First-principles data

| crystal | case | functional | remark | thermochemical threshold Eth(0 K) [eV] |
|---|---|---|---|---|
| gas-phase dissociative electron attachment e⁻ + WO(OMe) → W(OMe) + O⁻ | - | ωB97M-V//ωB97X-D3(BJ) | not checked against measurements; a ground state's spin is unsure | 6.00 |
| the gas-phase dissociative ionization e⁻ + Cu(acac)(SMe2) → Cu(acac)⁺ + Me2S + 2 e⁻ | acac: acetylacetonato | B2GP-PLYP-D3(BJ)//ωB97X-D3(BJ) | not checked against measurements; the double hybrid and the other functionals disagree | 9.79 |
| gas-phase dissociative ionization e⁻ + AlCl2(NEtMe) → AlCl(NEtMe)⁺ (rearranged) + Cl + 2 e⁻ | - | CCSD(T)//ωB97X-D3(BJ) | not checked against measurements | 11.73 |
| the gas-phase dissociative ionization e⁻ + Y(OH)2 → Y(OH)⁺ + OH + 2 e⁻ | - | B2GP-PLYP-D3(BJ)//ωB97X-D3(BJ) | not checked against measurements | 11.05 |
| gas-phase dissociative electron attachment e⁻ + TiCp(NH2) → Ti(NH2)⁻ + Cp | - | CCSD(T)//ωB97X-D3(BJ) | not checked against measurements | 3.83 |
| gas-phase dissociative ionization e⁻ + i-Si4H10 → Si(SiH3)3 + H⁺ + 2 e⁻ | - | B2GP-PLYP-D3(BJ)//ωB97X-D3(BJ) | not checked against measurements | 17.06 |
| gas-phase dissociative electron attachment e⁻ + SnMe3Et → SnMe2Et + CH3⁻ | - | B2GP-PLYP-D3(BJ)//ωB97X-D3(BJ) | not checked against measurements | 2.96 |
| the gas-phase ion-pair formation e⁻ + TeHBr → TeBr⁺ + H⁻ + e⁻ | - | ωB97M-V//ωB97X-D3(BJ) | not checked against measurements | 10.48 |